formula & space group & method & result \\
\hline
Y6Ir2Te3Se & C2/m & r2SCAN+rVV10 & bare intraband plasma frequency ħω_p 1.62 eV; minimum unscreened plasma energy over polarizations 1.34 eV; energy of the lowest plasmon mode 14.72 eV; solar-weighted absorptance of an optically thick sample 61 %; daylight transmission at 10 nm thickness 48 %; width of the energy range where the principal components of Re ε differ in sign 0.00 eV \\
TiVO4 (titanium vanadium oxide) & I4_1md, No. 109 & r2SCAN+U & effective mass of electrons 2.60 m₀ \\
SrRh4As3 (strontium rhodium arsenide) & P4/mmm, No. 123 & r²SCAN & electron occupation of the 4d subshell per rhodium atom 8.3; occupied Rh 4d band center relative to the Fermi level -3.01 eV; electron occupation of the 4s subshell per arsenic atom 1.6; occupied As 4s band center relative to the Fermi level -12.23 eV; electron occupation of the 4p subshell per arsenic atom 3.6; occupied As 4p band center relative to the Fermi level -4.67 eV \\
MgPd4Sn3 intermetallic & I4/mmm, No. 139 & r²SCAN & real part of the dielectric function at 633 nm -8.8; ε″(633 nm) 11 \\
Lu2CuGe4O12 & P-1, No. 2 & r2SCAN+U & magnitude of the Cu quadrupole coupling constant 81.5 MHz; highest-frequency Cu NQR line 40.8 MHz \\
Y8AuTe4Se3 & R-3m, No. 166 & r2SCAN+rVV10 & reflectance at 450 nm 23 %; reflectance at 550 nm 30 %; reflectance at 633 nm 37 %; reflectance at 650 nm 38 % \\
Sr2GaTiO6 (strontium gallium titanium oxide) & Fm-3m, No. 225 & r²SCAN & reflectance at 450 nm 11 %; reflectance at 550 nm 7 %; reflectance at 633 nm 5 %; reflectance at 650 nm 5 % \\
Mg2WRh5B2 (magnesium tungsten rhodium boride) & P4/mbm, No. 127 & r²SCAN & DOS at EF 0.32 per eV per atom \\
silver zinc phosphate & I-4, No. 82 & r²SCAN & me* (∥ ab) 0.44 m₀; electron m* (∥ c) 0.46 m₀ \\
MgBi2 intermetallic & C2/m, No. 12 & r2SCAN+rVV10 & CIE L* 86; a* coordinate in CIELAB color space 0.00; b* value -1; CIELAB chroma 1 \\
Mg2GaAl2 intermetallic & Cmmm, No. 65 & r²SCAN & reflectance at 450 nm 83 %; reflectance at 550 nm 82 %; reflectance at 633 nm 84 %; reflectance at 650 nm 85 % \\
La3HfBi5 & P63/mcm & r2SCAN+rVV10 & bare intraband plasma frequency ħω_p 3.07 eV; minimum unscreened plasma energy over polarizations 1.78 eV; energy of the lowest plasmon mode 13.23 eV; solar-weighted absorptance of an optically thick sample 49 %; daylight transmission at 10 nm thickness 21 %; width of the energy range where the principal components of Re ε differ in sign 0.00 eV \\